DFT results

C2 K1 Rb1 in P1̄, no. 2 / PET-OMAD-S (machine-learned potential) / G_H 7.18 GPa / Hill Young's modulus E_H 18.74 GPa / frequency of the highest optical mode at Γ in the computed cell 1839 cm^-1 / energy relative to the Pmmn ordering 20.13 meV per atom / ν_VRH 0.304 / longitudinal wave velocity of the polycrystalline aggregate 3.333 km s⁻¹
Co1 Ni3 Ta1 Zr1 in Cm, no. 8, Cm order with 42% unlike pairs / SevenNet-0 (machine-learned potential) / G_H 47.75 GPa / Hill Young's modulus E_H 132.1 GPa / frequency of the highest optical mode at Γ in the computed cell 333.2 cm^-1 / energy relative to the R3m ordering -4.594 meV per atom / ν_VRH 0.383 / longitudinal wave velocity of the polycrystalline aggregate 4.902 km s⁻¹
ZnSc2GeN4 in I-42m, on the lattice of ZnIn2GeN4 / PBEsol / G_H 50.67 GPa / Hill Young's modulus E_H 134.7 GPa / elastic stiffness c11 168.3 GPa / elastic stiffness c12 117.3 GPa / elastic stiffness c13 106.3 GPa
CaSiCl6 in R-3 / PET-MAD-S 1.6 (machine-learned potential) / G_H 17.28 GPa / Hill Young's modulus E_H 43.10 GPa / elastic stiffness c11 48.85 GPa / elastic stiffness c12 10.60 GPa / elastic stiffness c13 20.36 GPa / elastic stiffness c33 59.06 GPa
Ag1 Bi1 Cu1 O3 in Pc, no. 7 / r2SCAN / G_H 28.15 GPa / Hill Young's modulus E_H 75.67 GPa / ν_VRH 0.344 / longitudinal wave velocity of the polycrystalline aggregate 3.754 km s⁻¹ / S-wave velocity of the polycrystalline material 1.830 km s⁻¹
Ag1 Ga1 Ni1 Sc1 in F4̄3m, no. 216 / PET-OMat-S (machine-learned potential) / G_H 14.02 GPa / Hill Young's modulus E_H 40.35 GPa / relative energy vs. the P63mc polymorph 44.36 meV per atom / ν_VRH 0.439 / longitudinal wave velocity of the polycrystalline aggregate 4.192 km s⁻¹ / S-wave velocity of the polycrystalline material 1.382 km s⁻¹
Cs2La2Bi2S in I4/mmm / PET-MAD-S 1.6 (machine-learned potential) / G_H 12.02 GPa / Hill Young's modulus E_H 30.54 GPa / elastic stiffness c11 60.38 GPa / elastic stiffness c12 9.46 GPa / elastic stiffness c13 9.12 GPa / elastic stiffness c33 32.19 GPa
Au1 Ni2 Pd9 in P4/mmm, no. 123 / EAM (force field) / G_H 48.24 GPa / Hill Young's modulus E_H 133.1 GPa / elastic stiffness c11 220.9 GPa / elastic stiffness c12 166.0 GPa / elastic stiffness c13 164.7 GPa / elastic stiffness c33 216.6 GPa